1. amorphous InGaZnO4, O atom (bonded to 2 In, 1 Ga and 1 Zn; 3.63 Å from the defect) at an O vacancy (charge +2; the missing O was bonded to 3 In and 1 Zn; nearest metals In at 2.2 Å, In at 2.4 Å, Zn at 2.5 Å, In at 2.5 Å and Zn at 3.1 Å): LAK on r2SCAN geometries (remark: such values missed their lab check; a learned potential made the glass) quadrupole coupling C_Q of ¹⁷O -2.79 MHz
2. a-InGaZnO (In:Ga:Zn = 2:1:1), O atom (bonded to 1 In, 1 Ga and 2 Zn; to 1 In, 1 Ga and 1 Zn without the defect; 3.30 Å from the defect) at interstitial H (charge +1; as a hydroxyl; nearest metals Zn at 2.5 Å, Ga at 2.5 Å, In at 2.6 Å, Ga at 2.7 Å and In at 2.8 Å): HSE06 on r2SCAN geometries (remark: such values missed their lab check; a learned potential made the glass) quadrupole coupling C_Q of ¹⁷O 4.23 MHz
3. a-InGaZnO (In:Ga:Zn = 4:1:1), O atom (bonded to 3 In and 1 Ga at 2.03 to 2.39 Å), pristine, quenched model 4: r2SCAN with semicore states (remark: such values missed their lab check; a learned potential made the glass) quadrupole coupling C_Q of ¹⁷O 1.51 MHz
4. a-InGaZnO (In:Ga:Zn = 1:3:2), O atom (bonded to 1 In, 2 Ga and 1 Zn; to 1 In, 1 Ga and 1 Zn without the defect; 2.45 Å from the defect) at interstitial H (charge -1; as H on metal; nearest metals Zn at 1.8 Å, In at 1.9 Å, Ga at 2.7 Å, In at 3.2 Å and Ga at 3.2 Å): LAK on r2SCAN geometries (remark: such values missed their lab check; a learned potential made the glass; usually not the lowest form at this charge) quadrupole coupling C_Q of ¹⁷O -1.58 MHz
5. a-InGaZnO (In:Ga:Zn = 5:1:6), O atom (bonded to 2 In and 1 Zn; 2.93 Å from the defect) at an O vacancy (charge +2; the missing O was bonded to 2 In and 2 Zn; nearest metals Zn at 2.0 Å, Zn at 2.4 Å, In at 2.4 Å, In at 2.7 Å and Zn at 3.0 Å): HSE06 on r2SCAN geometries (remark: such values missed their lab check; a learned potential made the glass; the sign means little, as η is near 1) quadrupole coupling C_Q of ¹⁷O -3.67 MHz
6. amorphous In-Ga oxide (In:Ga = 1:1), O atom (bonded to 1 In and 2 Ga; 2.96 Å from the defect) at interstitial H (charge -1; as H on metal; nearest metals Ga at 1.7 Å, In at 2.0 Å, Ga at 2.7 Å, In at 3.3 Å and In at 3.3 Å): r2SCAN (remark: such values missed their lab check; a learned potential made the glass; usually not the lowest form at this charge) quadrupole coupling C_Q of ¹⁷O 5.29 MHz, field-gradient asymmetry η 0.14
7. amorphous Ga2O3 (a-Ga2O3), O atom (neighbours Ga at 1.87 Å (which has 5 O), Ga at 1.89 Å (5 O), Ga at 1.89 Å (4 O); 2.71 Å from the defect) at an O vacancy (charge +2; the missing O was bonded to 3 Ga; nearest metals Ga at 1.9 Å, Ga at 2.1 Å, Ga at 2.3 Å, Ga at 3.0 Å and Ga at 3.1 Å): LAK on r2SCAN geometries (remark: such values missed their lab check; a learned potential made the glass; includes a lasting rearrangement of the glass) quadrupole coupling C_Q of ¹⁷O 5.14 MHz, field-gradient asymmetry η 0.59
8. amorphous In-Ga-Zn oxide (In:Ga:Zn = 3:2:1), O atom (bonded to 2 In and 2 Ga; 3.33 Å from the defect) at an O vacancy (charge 0; the missing O was bonded to 2 In and 1 Zn; nearest metals In at 1.6 Å, In at 2.3 Å, Ga at 2.8 Å, Zn at 2.9 Å and Ga at 3.4 Å): HSE06 on r2SCAN geometries (remark: such values missed their lab check; a learned potential made the glass) quadrupole coupling C_Q of ¹⁷O -3.17 MHz
9. amorphous gallium-zinc oxide (1:2 Ga:Zn), O atom (bonded to 4 Zn; 3.16 Å from the defect) at an O vacancy holding one H (charge +1; as H on metal; the missing O was bonded to 1 Ga and 3 Zn; nearest metals Ga at 1.8 Å, Zn at 1.9 Å, Zn at 2.4 Å, Zn at 3.0 Å and Zn at 3.2 Å): r2SCAN (remark: such values missed their lab check; a learned potential made the glass) quadrupole coupling C_Q of ¹⁷O 2.08 MHz, field-gradient asymmetry η 0.35
10. amorphous In-Ga-Zn oxide (In:Ga:Zn = 1:3:6), O atom (of a hydroxyl; neighbours Ga at 1.90 Å (which has 4 O), Zn at 2.08 Å (4 O), Zn at 2.18 Å (4 O); H at 1.005 Å; 1.01 Å from the defect) at interstitial H (charge -1; as a hydroxyl; nearest metals Ga at 2.3 Å, Zn at 2.4 Å, Zn at 2.7 Å, Zn at 2.8 Å and In at 3.0 Å): LAK on r2SCAN geometries (remark: such values missed their lab check; a learned potential made the glass; metals trap two of the electrons, and in HSE06 such forms are almost never as stable as charge +1) quadrupole coupling C_Q of ¹⁷O -4.18 MHz, field-gradient asymmetry η 0.65
11. a-InGaZnO (In:Ga:Zn = 2:2:1), O atom (bonded to 2 In and 2 Ga; 3.82 Å from the defect) at interstitial H (charge +1; as a hydroxyl; nearest metals In at 2.6 Å, In at 2.8 Å, In at 2.9 Å, In at 3.0 Å and Ga at 3.1 Å): HSE06 on r2SCAN geometries (remark: such values missed their lab check; a learned potential made the glass) quadrupole coupling C_Q of ¹⁷O -2.39 MHz
12. amorphous In-Ga-Zn oxide (In:Ga:Zn = 4:2:3), O atom (bonded to 4 In at 2.15 to 2.30 Å), defect-free, quenched sample 6: r2SCAN (remark: such values missed their lab check; a learned potential made the glass) quadrupole coupling C_Q of ¹⁷O 2.34 MHz, field-gradient asymmetry η 0.25
13. amorphous In-Zn oxide (In:Zn = 2:1), O atom (bonded to 4 In; 3.50 Å from the defect) at an O vacancy (charge +2; the missing O was bonded to 4 In; nearest metals In at 2.0 Å, In at 2.1 Å, In at 2.3 Å, In at 2.6 Å and In at 3.4 Å): r2SCAN (remark: such values missed their lab check; a learned potential made the glass) quadrupole coupling C_Q of ¹⁷O 1.30 MHz, field-gradient asymmetry η 0.43
14. amorphous In-Ga oxide (In:Ga = 2:1), O atom (bonded to 2 In and 1 Ga at 1.90 to 2.04 Å), defect-free, quenched sample 1: LAK on r2SCAN geometries (remark: such values missed their lab check; a learned potential made the glass) quadrupole coupling C_Q of ¹⁷O 4.69 MHz
15. a-InGaZnO (In:Ga:Zn = 2:1:3), O atom (bonded to 1 In, 1 Ga and 2 Zn; 2.77 Å from the defect) at an O vacancy holding one H (charge +1; as H on metal; the missing O was bonded to 1 In, 2 Ga and 1 Zn; nearest metals Ga at 1.8 Å, Zn at 2.0 Å, Ga at 2.3 Å, In at 2.6 Å and In at 3.3 Å): LAK on r2SCAN geometries (remark: such values missed their lab check; a learned potential made the glass) quadrupole coupling C_Q of ¹⁷O 1.84 MHz
16. amorphous indium-zinc oxide (1:3 In:Zn), O atom (bonded to 1 In and 3 Zn at 1.91 to 2.08 Å), pristine, quenched model 3: r2SCAN with semicore states (remark: such values missed their lab check; a learned potential made the glass; the sign means little, as η is near 1) quadrupole coupling C_Q of ¹⁷O -1.74 MHz
17. a-InGaZnO (In:Ga:Zn = 1:1:4), O atom (bonded to 1 In and 3 Zn at 1.97 to 2.19 Å) (the lower in coupling of 2 such), pristine, quenched model 2: HSE06 on r2SCAN geometries (remark: such values missed their lab check; a learned potential made the glass) quadrupole coupling C_Q of ¹⁷O -2.86 MHz
18. a-InGaZnO (In:Ga:Zn = 1:1:2), O atom (bonded to 2 In and 1 Ga at 1.88 to 2.10 Å), pristine, quenched model 6: HSE06 on r2SCAN geometries (remark: such values missed their lab check; a learned potential made the glass) quadrupole coupling C_Q of ¹⁷O 5.36 MHz
19. a-InGaZnO (In:Ga:Zn = 3:1:1), O atom (bonded to 2 In and 2 Zn at 2.06 to 2.17 Å), pristine, quenched model 4: HSE06 on r2SCAN geometries (remark: such values missed their lab check; a learned potential made the glass) quadrupole coupling C_Q of ¹⁷O 3.62 MHz
20. a-InGaZnO (In:Ga:Zn = 2:1:2), O atom (bonded to 2 In and 1 Zn; 2.49 Å from the defect) at interstitial H (charge -1; as H on metal; nearest metals Zn at 1.6 Å, In at 2.1 Å, Zn at 2.5 Å, Ga at 2.5 Å and Zn at 3.2 Å): r2SCAN (remark: such values missed their lab check; a learned potential made the glass; usually not the lowest form at this charge; includes a lasting rearrangement of the glass) quadrupole coupling C_Q of ¹⁷O 4.96 MHz, field-gradient asymmetry η 0.45
21. amorphous indium-gallium oxide (3:1 In:Ga), O atom (bonded to 2 In and 1 Ga; 3.79 Å from the defect) at interstitial H (charge +1; as a hydroxyl; nearest metals Ga at 2.4 Å, In at 2.5 Å, Ga at 2.5 Å, In at 2.5 Å and In at 2.6 Å): LAK on r2SCAN geometries (remark: such values missed their lab check; a learned potential made the glass; the structure isn't a minimum in HSE06) quadrupole coupling C_Q of ¹⁷O 5.19 MHz
22. amorphous Ga-Zn oxide (Ga:Zn = 5:1), O atom (bonded to 3 Ga; 2.80 Å from the defect) at an O vacancy holding two H (charge +2; as one H on metal and a hydroxyl; the missing O was bonded to 2 Ga and 2 Zn; nearest metals Ga at 1.8 Å, Zn at 2.2 Å, Ga at 2.3 Å, Zn at 2.5 Å and Ga at 3.2 Å): LAK on r2SCAN geometries (remark: such values missed their lab check; a learned potential made the glass) quadrupole coupling C_Q of ¹⁷O 6.02 MHz
23. amorphous In-Ga-Zn oxide (In:Ga:Zn = 5:1:3), O atom (bonded to 3 In and 1 Zn; 3.02 Å from the defect) at an O vacancy (charge 0; the missing O was bonded to 4 In; nearest metals In at 1.7 Å, In at 1.9 Å, In at 2.1 Å, In at 2.6 Å and Zn at 3.2 Å): r2SCAN (remark: such values missed their lab check; a learned potential made the glass; it may ionize in a larger cell) quadrupole coupling C_Q of ¹⁷O 2.74 MHz, field-gradient asymmetry η 0.49